## WS2, PKA on the S sublattice, 2H phase, W coordination 3, 150 atoms, 0 K, r2SCAN+rVV10 a and c, Miller-Bravais recoil direction [-1 0.04 0.96 0.42], 4° from the nearest bond, impact parameter 0.2 Å relative to the W atom 2.4 Å ahead
r2SCAN molecular dynamics results
remark: not checked against measurements; from the kinematics of one head-on collision with a free atom
threshold H ion energy for any lasting displacement damage: 139 eV
threshold He ion energy for any lasting displacement damage: 41.6 eV
threshold B ion energy for any lasting displacement damage: 21.7 eV
threshold F ion energy for any lasting displacement damage: 17.5 eV
threshold Ar ion energy for any lasting displacement damage: 16.6 eV
threshold As ion energy for any lasting displacement damage: 19.5 eV

## cubic GaP in F-43m, No. 216, PKA on the P sublattice, primary knock-on atom with 4 bonds to Ga, directed along [0.32 -0.48 1], 26° from head-on with a bonded neighbor, aimed 1.0 Å wide of the Ga atom 2.1 Å ahead, 144-atom system at 0 K
r2SCAN molecular dynamics results
remark: not checked against measurements; may be off, as a trajectory didn't conserve energy well; from the kinematics of one head-on collision with a free atom
threshold H ion energy for any lasting displacement damage: 306 eV
threshold He ion energy for any lasting displacement damage: 92.3 eV
threshold B ion energy for any lasting displacement damage: 48.8 eV
threshold F ion energy for any lasting displacement damage: 39.7 eV
threshold Ar ion energy for any lasting displacement damage: 38.0 eV
threshold As ion energy for any lasting displacement damage: 45.2 eV